ZnTe grown at 1000 °C (anion share 0.3) with P at a doping level of 10^18.8 cm⁻³ by our DFT code (r²SCAN) (remark: in holes, at the solubility limit) => log10 of the maximum achievable doping in cm⁻³ 20.36
GaSb with 10% AlSb, doped with 10^19 cm⁻³ Cd, grown at 525 °C with anion share 0.2 by VASP (PBEsol with hybrid band edges) (remark: in holes, at the solubility limit) => log10 of the maximum achievable doping in cm⁻³ 19.19
WS2, doped with 10^17.5 cm⁻³ Nb, grown at 1025 °C with anion share 0.7 by our DFT code (r²SCAN) (remark: in holes, at the solubility limit) => log10 of the maximum achievable doping in cm⁻³ 20.76
WSe2 grown at 1100 °C (anion share 0.65) with Nb at a doping level of 10^20.6 cm⁻³ by HSE06 defect energies with mass action (remark: in holes, at the solubility limit) => log10 of the maximum achievable doping in cm⁻³ 21.03
GaP:Be (26% GaAs, [Be] = 10^17.18 cm⁻³, growth temperature 900 °C, anion share 0) by our DFT code (r²SCAN) (remark: in holes, at the solubility limit) => log10 of the maximum achievable doping in cm⁻³ 19.54
SnSe grown at 450 °C (anion share 1) with Li at a doping level of 10^19.6 cm⁻³ by our DFT code (r²SCAN) (remark: in holes, at the solubility limit) => log10 of the maximum achievable doping in cm⁻³ 20.06
GaSb grown at 700 °C (anion share 1) with Zn at a doping level of 10^19.95 cm⁻³ by HSE (33% exact exchange) defect energies in mass action (remark: in holes, at the solubility limit) => log10 of the maximum achievable doping in cm⁻³ 20.47
GaSe doped with zinc (10^17.9 cm⁻³) and tellurium (10^20.7 cm⁻³) at a growth temperature of 900 °C and an anion share of 0.8 by our DFT code (r²SCAN) (remark: in holes, at the solubility limit) => log10 of the maximum achievable doping in cm⁻³ 17.90